Formula  Space group  System  Theory  Median free path (heat carriers) [nm]  Median speed (heat carriers) [km/s]  Median lifetime (heat carriers) [ps]
GaMoF₆  R3̄  temp. 600 K  r2SCAN+U  14  3.5  3.9
M-type LuTaO4  C2/c  at 600 K  r2SCAN  8.3  2.6  3.0
Ca₂PdO₄  Pbam  temp. 600 K  r2SCAN  12  3.5  3.2
Eu₄OCl₆  P6₃mc  temp. 300 K  r2SCAN+rVV10  23  1.6  14
EuVO₄  I4₁/a  temp. 300 K  r2SCAN  34  2.9  10
As₂O₅  P2₁2₁2₁  temp. 300 K  r2SCAN  17  2.9  6.2
SrIn₂SnO₆  R3̄  temp. 600 K  r2SCAN  25  3.2  7.0
SrTi(BO₃)₂  R3̄  temp. 300 K  r2SCAN  19  3.2  6.2
BiNiTaO6  P42nm  at 600 K  r2SCAN+U  16  2.7  5.1
Cu(IO₃)(OH)  Pnma  temp. 300 K  r2SCAN+rVV10  15  2.0  7.1
RaAc2PtO5  P4/mbm  at 600 K  r2SCAN  2.7  2.0  2.1
MnH₂P₂O₇  C2/c  temp. 600 K  r2SCAN+U  6.7  2.8  2.1
SnSi₂As₄  P4̄2m  temp. 300 K  r2SCAN  80  2.2  36
Mn₂TiO₄  P4₃22  temp. 300 K  r2SCAN+U  96  3.6  24
ordered Mg₀.₅Cd₀.₅Te  Cm  temp. 300 K  r2SCAN+rVV10  130  1.7  71
KSnPS4  P21/c  at 300 K  r2SCAN  6.7  1.5  4.0